[DFT (PBEsol)] niobium disilicide (NbSi2) [P6222], (C_i + V_Si) complex (remark: not checked against measurements): E_f − E_f(C_Si) = 0.21 eV, formation energy above that of the most favorable C site, at the Nb-rich extreme where the formation energy of a native defect falls to zero = 0.21 eV, formation energy above that of the most favorable C site, at the Si-rich extreme where the formation energy of a native defect falls to zero = 2.37 eV, ΔEf relative to the most stable C site (midpoint chemical potentials) = 0.73 eV